Relaxed structures from a DFT study of CH3 adsorbed on Mo(110) precovered with 8.9 Cl per nm²

They can include metastable forms and reference structures, such as a clean host or a free molecule. Learned potentials proposed many of the starting structures, and made any amorphous part.

A slab (CCl10H3Mo64), relaxed in rev-vdW-DF2 with the first 32 atoms held:
78
Lattice="10.9074 0 0 -3.6358 10.2836 0 0 0 22.5" pbc="T T F"
Mo 0 0 6
Mo 2.727 0 6
Mo 5.454 0 6
Mo 8.181 0 6
Mo -0.909 2.571 6
Mo 1.818 2.571 6
Mo 4.545 2.571 6
Mo 7.272 2.571 6
Mo -1.818 5.142 6
Mo 0.909 5.142 6
Mo 3.636 5.142 6
Mo 6.363 5.142 6
Mo -2.727 7.713 6
Mo 0 7.713 6
Mo 2.727 7.713 6
Mo 5.454 7.713 6
Mo 0.909 1.285 8.226
Mo 3.636 1.285 8.226
Mo 6.363 1.285 8.226
Mo 9.089 1.285 8.226
Mo 0 3.856 8.226
Mo 2.727 3.856 8.226
Mo 5.454 3.856 8.226
Mo 8.181 3.856 8.226
Mo -0.909 6.427 8.226
Mo 1.818 6.427 8.226
Mo 4.545 6.427 8.226
Mo 7.272 6.427 8.226
Mo -1.818 8.998 8.226
Mo 0.909 8.998 8.226
Mo 3.636 8.998 8.226
Mo 6.363 8.998 8.226
Mo 8.197 0.01 10.378
Mo -0.903 2.568 10.404
Mo 7.266 2.567 10.429
Mo 0.906 5.125 10.377
Mo 0.02 7.717 10.446
Mo 2.732 7.712 10.414
Mo 1.831 10.268 10.386
Mo 0.005 0.007 10.517
Mo 2.719 -0.001 10.51
Mo 1.808 2.567 10.508
Mo 4.517 2.592 10.513
Mo 3.624 5.142 10.505
Mo 9.087 5.14 10.451
Mo 6.332 5.167 10.518
Mo 5.447 7.723 10.497
Mo 8.164 7.724 10.54
Mo 1.738 6.271 12.499
Mo 3.644 9.17 12.509
Mo 3.764 1.185 12.574
Mo 6.345 1.34 12.608
Mo 9.146 1.313 12.556
Mo 0.029 3.818 12.568
Mo 5.46 3.85 12.644
Mo 8.134 3.88 12.603
Mo -1.767 8.973 12.638
Mo -0.946 6.41 12.673
Mo 7.266 6.426 12.655
Mo 0.938 8.976 12.658
Mo 0.86 1.348 12.822
Mo 4.474 6.513 12.756
Mo 6.308 9.039 12.823
Mo 2.679 3.831 12.871
C -0.594 2.397 14.404
Cl 2.754 7.705 14.358
Cl 2.717 1.953 14.642
Cl 6.682 2.736 14.627
Cl 4.286 4.737 14.626
Cl 1.184 4.973 14.62
Cl 8.606 5.443 14.592
Cl 6.052 7.264 14.648
Cl -0.399 8.142 14.607
Cl -2.977 9.807 14.626
Cl 4.735 10.113 14.578
H 9.334 1.993 14.722
H -0.667 3.454 14.712
H 0.131 1.96 15.109

A slab (CCl10H3Mo64), relaxed in rev-vdW-DF2 with the first 32 atoms held:
78
Lattice="10.9074 0 0 -3.6358 10.2836 0 0 0 22.5" pbc="T T F"
Mo 0 0 6
Mo 2.727 0 6
Mo 5.454 0 6
Mo 8.181 0 6
Mo -0.909 2.571 6
Mo 1.818 2.571 6
Mo 4.545 2.571 6
Mo 7.272 2.571 6
Mo -1.818 5.142 6
Mo 0.909 5.142 6
Mo 3.636 5.142 6
Mo 6.363 5.142 6
Mo -2.727 7.713 6
Mo 0 7.713 6
Mo 2.727 7.713 6
Mo 5.454 7.713 6
Mo 0.909 1.285 8.226
Mo 3.636 1.285 8.226
Mo 6.363 1.285 8.226
Mo 9.089 1.285 8.226
Mo 0 3.856 8.226
Mo 2.727 3.856 8.226
Mo 5.454 3.856 8.226
Mo 8.181 3.856 8.226
Mo -0.909 6.427 8.226
Mo 1.818 6.427 8.226
Mo 4.545 6.427 8.226
Mo 7.272 6.427 8.226
Mo -1.818 8.998 8.226
Mo 0.909 8.998 8.226
Mo 3.636 8.998 8.226
Mo 6.363 8.998 8.226
Mo 8.174 0.02 10.441
Mo 4.568 2.537 10.437
Mo 7.273 2.577 10.434
Mo -1.793 5.162 10.366
Mo 0.007 7.728 10.405
Mo 2.734 7.697 10.445
Mo 1.819 10.282 10.39
Mo 2.706 0.004 10.489
Mo 10.901 0 10.547
Mo 1.8 2.569 10.527
Mo 9.981 2.594 10.486
Mo 0.906 5.14 10.463
Mo 3.647 5.128 10.504
Mo 6.348 5.13 10.459
Mo 5.447 7.719 10.505
Mo 8.175 7.724 10.487
Mo 8.292 4.062 12.501
Mo 0.88 8.952 12.461
Mo 6.167 1.136 12.594
Mo 0.854 1.304 12.615
Mo 2.865 3.739 12.593
Mo -0.866 6.445 12.588
Mo 7.281 6.51 12.588
Mo 3.621 8.976 12.637
Mo 8.931 1.3 12.708
Mo 5.496 3.855 12.672
Mo 1.812 6.351 12.655
Mo 4.561 6.387 12.69
Mo 6.307 9.014 12.668
Mo 3.624 1.269 12.789
Mo 0.039 3.956 12.834
Mo -1.8 8.975 12.889
Cl 7.287 2.66 14.287
Cl 3.156 7.414 14.55
Cl -0.148 7.952 14.54
Cl 2.075 0.515 14.621
C 4.989 0.8 14.625
Cl -0.432 2.158 14.569
Cl 1.771 4.543 14.635
Cl -1.517 5.06 14.587
Cl 7.502 7.989 14.628
Cl 5.003 9.915 14.635
H 6.071 0.548 14.741
Cl 5.397 5.205 14.771
H 0.879 10.21 15.084
H 4.808 1.686 15.256

A slab (CCl10H3Mo64), relaxed in rev-vdW-DF2 with the first 32 atoms held:
78
Lattice="10.9074 0 0 -3.6358 10.2836 0 0 0 22.5" pbc="T T F"
Mo 0 0 6
Mo 2.727 0 6
Mo 5.454 0 6
Mo 8.181 0 6
Mo -0.909 2.571 6
Mo 1.818 2.571 6
Mo 4.545 2.571 6
Mo 7.272 2.571 6
Mo -1.818 5.142 6
Mo 0.909 5.142 6
Mo 3.636 5.142 6
Mo 6.363 5.142 6
Mo -2.727 7.713 6
Mo 0 7.713 6
Mo 2.727 7.713 6
Mo 5.454 7.713 6
Mo 0.909 1.285 8.226
Mo 3.636 1.285 8.226
Mo 6.363 1.285 8.226
Mo 9.089 1.285 8.226
Mo 0 3.856 8.226
Mo 2.727 3.856 8.226
Mo 5.454 3.856 8.226
Mo 8.181 3.856 8.226
Mo -0.909 6.427 8.226
Mo 1.818 6.427 8.226
Mo 4.545 6.427 8.226
Mo 7.272 6.427 8.226
Mo -1.818 8.998 8.226
Mo 0.909 8.998 8.226
Mo 3.636 8.998 8.226
Mo 6.363 8.998 8.226
Mo 5.473 0.019 10.363
Mo 4.555 2.577 10.435
Mo 7.288 2.576 10.408
Mo -1.814 5.135 10.38
Mo 6.361 5.141 10.43
Mo 0.874 5.152 10.439
Mo -2.708 7.71 10.434
Mo -0.001 7.715 10.433
Mo -0.89 10.276 10.443
Mo -0.891 2.548 10.496
Mo 1.806 2.572 10.512
Mo 3.623 5.147 10.504
Mo 2.718 7.717 10.499
Mo 5.426 7.73 10.547
Mo 4.55 10.281 10.524
Mo 7.269 10.274 10.552
Mo 8.161 3.814 12.46
Mo 1.013 9.193 12.491
Mo 0.975 1.228 12.624
Mo 6.379 1.242 12.576
Mo 3.678 1.381 12.63
Mo 2.582 3.962 12.608
Mo -0.983 6.178 12.59
Mo 4.552 6.399 12.639
Mo 7.283 6.393 12.613
Mo 5.412 3.799 12.671
Mo 1.792 6.447 12.678
Mo -1.74 8.87 12.698
Mo 6.412 8.952 12.668
Mo 0.01 3.837 12.8
Mo 9.06 1.3 12.88
Mo 3.662 9.01 12.9
Cl 0.126 7.687 14.287
Cl 2.321 0.311 14.547
Cl 7.502 2.52 14.523
Cl 5.94 5.449 14.544
Cl -0.155 2.129 14.619
Cl 3.799 3.117 14.579
C -0.925 4.944 14.624
Cl 3.241 7.087 14.645
Cl 7.74 8.006 14.618
Cl 2.094 10.136 14.612
H -1.525 5.88 14.732
Cl 5.233 9.81 14.696
H 9.316 4.202 15.076
H -0.037 5.072 15.267

A slab (CCl10H3Mo64), relaxed in rev-vdW-DF2 with the first 32 atoms held:
78
Lattice="10.9074 0 0 -3.6358 10.2836 0 0 0 22.5" pbc="T T F"
Mo 0 0 6
Mo 2.727 0 6
Mo 5.454 0 6
Mo 8.181 0 6
Mo -0.909 2.571 6
Mo 1.818 2.571 6
Mo 4.545 2.571 6
Mo 7.272 2.571 6
Mo -1.818 5.142 6
Mo 0.909 5.142 6
Mo 3.636 5.142 6
Mo 6.363 5.142 6
Mo -2.727 7.713 6
Mo 0 7.713 6
Mo 2.727 7.713 6
Mo 5.454 7.713 6
Mo 0.909 1.285 8.226
Mo 3.636 1.285 8.226
Mo 6.363 1.285 8.226
Mo 9.089 1.285 8.226
Mo 0 3.856 8.226
Mo 2.727 3.856 8.226
Mo 5.454 3.856 8.226
Mo 8.181 3.856 8.226
Mo -0.909 6.427 8.226
Mo 1.818 6.427 8.226
Mo 4.545 6.427 8.226
Mo 7.272 6.427 8.226
Mo -1.818 8.998 8.226
Mo 0.909 8.998 8.226
Mo 3.636 8.998 8.226
Mo 6.363 8.998 8.226
Mo 2.73 0.011 10.349
Mo 6.358 5.132 10.348
Mo 4.546 2.57 10.45
Mo -0.018 7.727 10.443
Mo 5.465 7.701 10.44
Mo 8.177 7.717 10.414
Mo -3.63 10.267 10.425
Mo 1.816 2.586 10.48
Mo 7.289 2.567 10.524
Mo 9.994 2.561 10.498
Mo -1.807 5.149 10.478
Mo 0.914 5.127 10.525
Mo 3.633 5.124 10.453
Mo 2.72 7.72 10.502
Mo 1.823 10.276 10.516
Mo 4.548 10.277 10.539
Mo 3.573 1.145 12.537
Mo 7.194 6.232 12.502
Mo -1.663 9.135 12.509
Mo 9.166 1.25 12.647
Mo 0.881 1.314 12.608
Mo 5.533 3.989 12.556
Mo 4.518 6.426 12.613
Mo 1.748 6.516 12.598
Mo 3.699 8.967 12.638
Mo -0.929 6.427 12.671
Mo 6.486 8.925 12.716
Mo 6.291 1.333 12.795
Mo 2.834 3.818 12.761
Mo 8.257 3.781 12.767
Mo -0.081 3.99 12.774
Mo 1.001 8.932 12.796
Cl -2.7 7.688 14.279
Cl 4.566 2.564 14.403
Cl 10.467 0.297 14.61
Cl 7.946 2.083 14.629
Cl 1.291 2.87 14.56
Cl 6.817 4.902 14.604
Cl 2.921 5.631 14.587
Cl 5.008 7.988 14.584
Cl 2.494 9.785 14.639
Cl -0.535 9.913 14.609
C -0.511 5.3 14.713
H -0.571 6.408 14.857
H -1.364 4.872 15.258
H 0.411 5.07 15.254

A slab (CCl10H3Mo64), relaxed in rev-vdW-DF2 with the first 32 atoms held:
78
Lattice="10.9074 0 0 -3.6358 10.2836 0 0 0 22.5" pbc="T T F"
Mo 0 0 6
Mo 2.727 0 6
Mo 5.454 0 6
Mo 8.181 0 6
Mo -0.909 2.571 6
Mo 1.818 2.571 6
Mo 4.545 2.571 6
Mo 7.272 2.571 6
Mo -1.818 5.142 6
Mo 0.909 5.142 6
Mo 3.636 5.142 6
Mo 6.363 5.142 6
Mo -2.727 7.713 6
Mo 0 7.713 6
Mo 2.727 7.713 6
Mo 5.454 7.713 6
Mo 0.909 1.285 8.226
Mo 3.636 1.285 8.226
Mo 6.363 1.285 8.226
Mo 9.089 1.285 8.226
Mo 0 3.856 8.226
Mo 2.727 3.856 8.226
Mo 5.454 3.856 8.226
Mo 8.181 3.856 8.226
Mo -0.909 6.427 8.226
Mo 1.818 6.427 8.226
Mo 4.545 6.427 8.226
Mo 7.272 6.427 8.226
Mo -1.818 8.998 8.226
Mo 0.909 8.998 8.226
Mo 3.636 8.998 8.226
Mo 6.363 8.998 8.226
Mo -0.906 2.563 10.366
Mo 7.274 2.568 10.43
Mo -1.799 5.138 10.391
Mo 0.911 5.133 10.418
Mo -0.001 7.692 10.445
Mo 2.732 7.712 10.354
Mo 4.549 10.282 10.42
Mo 0.002 0.001 10.521
Mo 2.713 0.013 10.543
Mo 5.459 0 10.451
Mo 1.813 2.574 10.512
Mo 4.534 2.578 10.529
Mo 3.633 5.149 10.504
Mo 6.323 5.167 10.507
Mo 5.447 7.722 10.498
Mo 8.17 7.725 10.506
Mo 9.17 1.331 12.541
Mo 1.938 6.549 12.502
Mo 3.59 8.909 12.508
Mo -0.152 3.758 12.562
Mo 5.476 3.851 12.648
Mo 8.122 3.879 12.562
Mo -0.891 6.408 12.644
Mo 7.383 6.353 12.573
Mo -1.787 8.959 12.645
Mo 3.67 1.28 12.651
Mo 6.389 1.307 12.69
Mo 2.642 3.891 12.746
Mo 0.88 9.014 12.671
Mo 6.293 8.988 12.795
Mo 0.833 1.345 12.855
Mo 4.565 6.444 12.898
Cl 0.995 5.104 14.353
Cl 4.694 10.114 14.449
C -0.595 2.362 14.45
Cl 5.015 0.324 14.598
Cl 2.485 2.141 14.644
Cl 6.959 3.075 14.616
H -0.782 3.452 14.627
Cl 6.324 7.104 14.646
Cl 3.002 7.531 14.613
Cl -0.557 7.918 14.619
Cl -2.999 9.815 14.627
H 9.331 1.933 14.721
Cl 4.263 4.653 14.653
H 0.073 2.058 15.267

A slab (CCl10H3Mo64), relaxed in rev-vdW-DF2 with the first 32 atoms held:
78
Lattice="10.9074 0 0 -3.6358 10.2836 0 0 0 22.5" pbc="T T F"
Mo 0 0 6
Mo 2.727 0 6
Mo 5.454 0 6
Mo 8.181 0 6
Mo -0.909 2.571 6
Mo 1.818 2.571 6
Mo 4.545 2.571 6
Mo 7.272 2.571 6
Mo -1.818 5.142 6
Mo 0.909 5.142 6
Mo 3.636 5.142 6
Mo 6.363 5.142 6
Mo -2.727 7.713 6
Mo 0 7.713 6
Mo 2.727 7.713 6
Mo 5.454 7.713 6
Mo 0.909 1.285 8.226
Mo 3.636 1.285 8.226
Mo 6.363 1.285 8.226
Mo 9.089 1.285 8.226
Mo 0 3.856 8.226
Mo 2.727 3.856 8.226
Mo 5.454 3.856 8.226
Mo 8.181 3.856 8.226
Mo -0.909 6.427 8.226
Mo 1.818 6.427 8.226
Mo 4.545 6.427 8.226
Mo 7.272 6.427 8.226
Mo -1.818 8.998 8.226
Mo 0.909 8.998 8.226
Mo 3.636 8.998 8.226
Mo 6.363 8.998 8.226
Mo -2.71 7.722 10.348
Mo 1.799 2.558 10.433
Mo 4.532 2.573 10.353
Mo 7.249 2.583 10.443
Mo 3.642 5.144 10.448
Mo 6.368 5.159 10.418
Mo -0.899 10.282 10.42
Mo 5.455 0.005 10.503
Mo 9.974 2.585 10.48
Mo 0.913 5.141 10.519
Mo 9.074 5.133 10.468
Mo 0.014 7.723 10.484
Mo 2.729 7.717 10.536
Mo 5.477 7.697 10.498
Mo 4.557 10.273 10.548
Mo 7.261 10.271 10.477
Mo 0.926 1.325 12.549
Mo 3.694 1.393 12.524
Mo 5.359 3.711 12.49
Mo 7.407 6.694 12.539
Mo -1.964 8.949 12.546
Mo 8.98 1.353 12.647
Mo -0.852 6.421 12.639
Mo 3.645 8.982 12.644
Mo -0.051 3.827 12.673
Mo 2.64 3.862 12.677
Mo 8.139 3.944 12.657
Mo 1.84 6.398 12.653
Mo 4.664 6.379 12.699
Mo 6.387 1.264 12.767
Mo 0.813 9.037 12.791
Mo 6.278 9.253 13.027
Cl 6.42 5.153 14.265
Cl -0.77 10.24 14.388
Cl 4.986 2.404 14.592
Cl 1.227 2.805 14.608
Cl -1.383 4.625 14.644
Cl 3.091 5.393 14.607
Cl 0.52 7.268 14.6
Cl 4.788 7.963 14.637
Cl 7.881 8.07 14.649
Cl 2.456 9.868 14.626
C 9.659 0.478 14.736
H 9.333 1.567 14.699
H 10.636 0.535 15.238
H 8.934 0.021 15.425

A slab (Cl10Mo64), relaxed in rev-vdW-DF2 with the first 32 atoms held:
74
Lattice="10.9074 0 0 -3.6358 10.2836 0 0 0 22.5" pbc="T T F"
Mo 0 0 6
Mo 2.727 0 6
Mo 5.454 0 6
Mo 8.181 0 6
Mo -0.909 2.571 6
Mo 1.818 2.571 6
Mo 4.545 2.571 6
Mo 7.272 2.571 6
Mo -1.818 5.142 6
Mo 0.909 5.142 6
Mo 3.636 5.142 6
Mo 6.363 5.142 6
Mo -2.727 7.713 6
Mo 0 7.713 6
Mo 2.727 7.713 6
Mo 5.454 7.713 6
Mo 0.909 1.285 8.226
Mo 3.636 1.285 8.226
Mo 6.363 1.285 8.226
Mo 9.089 1.285 8.226
Mo 0 3.856 8.226
Mo 2.727 3.856 8.226
Mo 5.454 3.856 8.226
Mo 8.181 3.856 8.226
Mo -0.909 6.427 8.226
Mo 1.818 6.427 8.226
Mo 4.545 6.427 8.226
Mo 7.272 6.427 8.226
Mo -1.818 8.998 8.226
Mo 0.909 8.998 8.226
Mo 3.636 8.998 8.226
Mo 6.363 8.998 8.226
Mo 4.537 2.585 10.347
Mo -2.711 7.711 10.347
Mo 2.741 0.007 10.423
Mo 7.248 2.581 10.444
Mo 6.363 5.158 10.423
Mo -3.619 10.265 10.444
Mo 5.452 0.019 10.509
Mo 8.183 0.003 10.522
Mo 1.804 2.555 10.461
Mo 9.993 2.564 10.49
Mo 0.907 5.14 10.523
Mo 9.078 5.123 10.462
Mo 3.639 5.154 10.465
Mo 0.01 7.72 10.464
Mo 2.73 7.717 10.542
Mo 5.473 7.717 10.508
Mo 3.767 1.462 12.523
Mo 5.394 3.712 12.514
Mo 7.394 6.612 12.523
Mo -1.934 8.893 12.514
Mo 0.943 1.27 12.64
Mo 9.075 1.266 12.589
Mo 8.155 3.884 12.643
Mo 3.634 8.993 12.639
Mo -0.035 3.808 12.675
Mo 2.665 3.885 12.669
Mo -0.858 6.38 12.667
Mo 1.812 6.419 12.663
Mo 6.462 1.245 12.807
Mo 4.618 6.325 12.759
Mo 0.787 9.031 12.761
Mo 6.292 9.078 12.807
Cl 2.759 0.035 14.31
Cl 6.388 5.18 14.309
Cl 5.022 2.393 14.604
Cl 1.188 2.801 14.626
Cl -1.389 4.625 14.626
Cl 3.08 5.448 14.623
Cl 0.477 7.287 14.623
Cl 4.84 8.112 14.626
Cl 7.856 8.102 14.603
Cl 2.399 9.835 14.622
